Computed values

[DD-r2SCANH+SOC] Ca2MgAsClI2 (Pm, monoclinic): calculated smallest direct gap = 2.825 eV
[DD-r2SCANH] GaAlB2N4 (Amm2), -1.5% biaxial strain in the (001) plane: calculated smallest direct gap = 5.287 eV